Within transition-state theory on HSE06-D3(BJ)//r²SCAN+rVV10, trimethylgallium adsorbed on a full inhibitor layer of aniline (bound by aniline + OH* → C6H6N* + H2O; 4.2 per nm²) on a-HfO₂ with an OH site density of 6.7 sites/nm² (1.19 nm² cell) (remark: not checked against measurements; one patch of a glass that a learned potential made; with estimated vibrations) is found to have an Arrhenius E_a for molecular desorption at 250 °C of 0.47 eV, a log10 of the rate coefficient for molecular desorption in s⁻¹ at 150 °C of 10.5, a log10 of the rate coefficient for molecular desorption in s⁻¹ at 250 °C of 11.6 and a log10 of the rate coefficient for molecular desorption in s⁻¹ at 350 °C of 12.3. Within transition-state theory on optB88-vdW//r²SCAN+rVV10, dicarbonyl(methylcyclopentadienyl)(nitrosyl)molybdenum adsorbed on a full inhibitor layer of bis(dimethylamino)dimethylsilane (bound by SiMe2(NMe2)2 + H* → SiC4H12N* + C2H7N; 2.1 per nm²) on a-SiO₂ with an OH site density of 4.1 sites/nm² (1.45 nm² cell) (remark: not checked against measurements; one patch of a glass that a learned potential made; the slab has a lower form; with estimated vibrations) is found to have an Arrhenius E_a for molecular desorption at 250 °C of 0.90 eV, a log10 of the rate coefficient for molecular desorption in s⁻¹ at 150 °C of 7.2, a log10 of the rate coefficient for molecular desorption in s⁻¹ at 250 °C of 9.2 and a log10 of the rate coefficient for molecular desorption in s⁻¹ at 350 °C of 10.6.